formula & symmetry & system & method & remark & result \\
\hline
Zr2TiC2 & C2/m & (010) surface, 4.7 Å film & HSE06 hybrid DFT & - & DOS within ~0.2 eV of EF 0.561 states/eV per atom \\
TlInBr₃ & R3, No. 146 & gallium at the thallium position (site 1 of 2), 1 in 6 & WC & doubtful: it includes the strain energy of another functional's geometry & substitutional energy 0.73 eV \\
RbCuF₃ & I4/mcm, No. 140 & - & MS2 & doubtful: it includes the strain energy of another functional's geometry & formation energy -1.98 eV per atom \\
Sc₂ZrNiAu₂Al₃ & Amm2, No. 38 & - & DFT (PBEsol) & - & volume per atom 17.2 A^3/atom \\
Ta₂Nb₂CrC₅ & R3̄m, No. 166 & titanium at the tantalum position, 1 in 8 & DFT (PBEsol) & - & DOS within ~0.4 eV of EF 0.424 states/eV per atom; electron spin polarization in an energy window around EF 22.32 %; total magnetization of the cell 6.357 Bohr magnetons; largest on-site spin moment 1.531 Bohr magnetons \\
TiWGe₄ & F222, No. 22 & - & DFT (PBEsol) & - & calculated electronic band gap 0.00 eV \\
Zn4SSe3 & P-43m & As substituting for S, 1 in 4 & r²SCAN+rVV10 & - & substitutional energy 2.57 eV \\
wurtzite BeO & P63mc & Ge substituting for O, 1 in 24 & HSE06 hybrid DFT & doubtful: two programs disagree under PBEsol & largest on-site spin moment 0.775 Bohr magnetons \\
Li₄BaAs₂ & R3̄m, No. 166 & silicon at the arsenic position, 1 in 14 & DSH & doubtful & total magnetization of the cell 0.250 Bohr magnetons; largest on-site spin moment 0.043 Bohr magnetons \\
RuCo₅Ni₄ & Pm, No. 6 & - & r2SCAN meta-GGA & - & formation energy 0.01 eV per atom \\
TaRuFeAl & F-43m & - & HSE06 hybrid DFT & - & calculated lowest direct band-gap energy E_dir 1.364 eV; harmonic average of the effective mass of holes over crystal directions 0.434 m0 \\
PdAg4Sn & C2/m & (010) surface, 6.4 Å film & HSE06 hybrid DFT & doubtful: it includes the strain energy of another functional's geometry & surface energy σ 0.85 J m-2 \\
(001) Ni₃Ge₄ surface & C2/m, No. 12 & 4.7 Å film & HISS & - & workfunction 4.64 eV \\
Cr3Si-type V₃Ni & - & - & r²SCAN+rVV10 & - & DOS within ~0.4 eV of EF 1.259 states/eV per atom \\
Pb₂SeO₄F₂ & C2/c, No. 15 & nitrogen at the oxygen position (site 1 of 2), 1 in 16 & HSE06 hybrid DFT & - & unit cell dimension a 14.41 Å; lattice parameter b 4.681 Å; cell parameter along the c axis 8.798 Å; mean dopant–nearest-neighbour distance 1.757 Å; volumetric strain based on volume per atom 0.433 % \\
(110) CaPd₂Sb surface & Pnma, No. 62 & 7.8 Å film & DFT-LDA & doubtful: it includes the strain energy of another functional's geometry & surface energy σ 1.16 J m-2 \\